When IrMgSc$_{2}$ [P4/mmm, No. 123] (+1% (110) biaxial strain, out-of-plane dimension fixed) is calculated with MS2, the near-Fermi-level density of states (DOS, window half-width ≈ 0.2 eV) is 0.576 states/eV per atom and the average Fermi velocity is 4.094 10⁵ m/s.